Simulation summary

ferroelectric Pca2_1 HfO2(001) film sandwiched between Mo(110) electrodes under short-circuit conditions, monodomain film of 4 cation layers, body-centered cubic molybdenum strained to match it, abrupt interfaces, cubic fluorite as the nonpolar reference by r2SCAN+rVV10 (remark: not checked against measurements; rough, as the film has no bulk-like middle) → out-of-plane polarisation at the film centre normalised to the bulk value 110 %
a shorted capacitor of polar (Pca21) Hf0.5Zr0.5O2 (111) between Cr(111) electrodes, 6 cation planes thick, ordered alloy, bcc Cr strained to fit the film, abrupt single-domain model, polarization counted from cubic fluorite by r2SCAN+rVV10 (remark: not checked against measurements; the electrode is strained by up to 6.0%) → out-of-plane polarisation at the film centre normalised to the bulk value 119 %
short-circuited metal-ferroelectric-metal capacitor of P4mm PbTiO3(001) with MoO2-terminated SrMoO3(001) as the metal, single-domain PbO-terminated slab, 17 cation layers thick, cubic perovskite SrMoO3 constrained to the slab's in-plane lattice, abrupt contacts by r2SCAN+rVV10 (remark: not checked against measurements; carriers spilled into the film in r2SCAN+rVV10, so barriers and fields reflect a pinned band edge, not the interface) → out-of-plane polarisation at the film centre normalised to the bulk value 77 %
ferroelectric t-PbTiO3(001) (P4mm) between (001)-oriented chromium plates with no voltage across them, film: 17 cation layers, termination: TiO2, electrodes: Cr (bcc) strained to the film, model: abrupt single-domain by r2SCAN+rVV10 (remark: not checked against measurements; carriers spilled into the film in r2SCAN+rVV10, so barriers and fields reflect a pinned band edge, not the interface) → out-of-plane polarisation at the film centre normalised to the bulk value 88 %